1. the reaction AlH2(Cp)* → AlH(Cp)* + H* on Al-terminated D023-ZrAl3(110): rev-vdW-DF2 (remark: this method puts whole depositions too far uphill) ΔE_rxn (species adsorbed separately) 0.22 eV
2. reaction AlCpCl2* → AlCpCl* + Cl* on Al-terminated Ni2Al3(10-11): rev-vdW-DF2 (remark: this method puts whole depositions too far uphill) ΔE_rxn (species adsorbed separately) -0.13 eV
3. reaction Rh(hfac)(CO)2* → Rh(hfac)(CO)* + CO* on Rh(100), hfac: hexafluoroacetylacetonate: rev-vdW-DF2 (remark: this method puts whole depositions too far uphill) ΔE_rxn (species adsorbed separately) -0.08 eV
4. reaction HI* → H* + I* on Mo(110) precovered with 1.1 PhMe per nm², 1.75 nm² of surface per periodic cell: r²SCAN+rVV10//rev-vdW-DF2 (remark: not checked against measurements) ΔE_rxn (species adsorbed separately) -2.80 eV
5. reaction AlCpCl2* → AlCl2* + (Cp)* on Al/Cu-terminated θ-CuAl2(101): RPBE//rev-vdW-DF2 (remark: this method puts whole depositions too far uphill) ΔE_rxn (species adsorbed separately) 0.15 eV
6. dissociation of adsorbed CH3CH2OH to adsorbed CH2CH2OH and H on Ru(0001) with 2.5 preadsorbed acetylacetonate ligands per nm², 1.59 nm² cell, acac: acetylacetonate: RPBE//rev-vdW-DF2 (remark: not checked against measurements) ΔE_rxn (species adsorbed separately) -0.01 eV
7. CC(O)CCO(a) → CC(C)O(a) + CO(a) on the iridium (100) surface: optB88-vdW//rev-vdW-DF2 (remark: not checked against measurements) ΔE_rxn (species adsorbed separately) -0.77 eV
8. the reaction CHCHCCHCH2CHC* + O* → CCHCH2CHCCHC* + OH* on Pt(111): optB88-vdW//rev-vdW-DF2 (remark: not checked against measurements) ΔE_rxn (species adsorbed separately) 0.29 eV
9. reaction Mo(cyclo[CCHCHCHCH])* → Mo* + cyclo[CCHCHCHCH]* on Mo/Si-terminated tetragonal MoSi2(110): r²SCAN+rVV10//rev-vdW-DF2 (remark: this method puts whole depositions too far uphill) ΔE_rxn (species adsorbed separately) 1.53 eV
10. adsorbate-free Ge(100) reconstructed p(2×2) with buckled dimers, reaction SiH3* → SiH2* + H* (further dissociation; following SiH3(NiPr2) → SiH3* + NiPr2*; the grafted Si is bonded to one Ge of the surface), cell cross-section 1.28 nm² parallel to the surface: r²SCAN+rVV10 (remark: not checked against measurements; a state may be no true minimum) reaction energy 0.26 eV
11. reaction vtms* → Si(CH3)3* + CH2CH* on Al/Cu-terminated η2-CuAl(001) (axes b < c < a), vtms: vinyltrimethylsilane, SiC5H12: optB88-vdW//rev-vdW-DF2 (remark: not checked against measurements) ΔE_rxn (species adsorbed separately) 0.61 eV
12. reaction TiCp2* → Ti(cyclo[CCHCHCHCH])(Cp)* + H* on Si-terminated C49-TiSi2(021) (axes a < c < b): RPBE//rev-vdW-DF2 (remark: this method puts whole depositions too far uphill; the surface itself rearranges) ΔE_rxn (species adsorbed separately) -0.92 eV
13. cleavage of hydrogen from surface-bound CH2NH2, with CHNH2 and H both staying adsorbed, on Mo5Si3(110) terminated by silicon: rev-vdW-DF2 (remark: not checked against measurements) ΔE_rxn (species adsorbed separately) -0.06 eV
14. CCHC* → CHC* + C* over the Si-terminated HfSi(210) surface, axes b < c < a: rev-vdW-DF2 (remark: not checked against measurements; the surface itself rearranges) ΔE_rxn (species adsorbed separately) 0.87 eV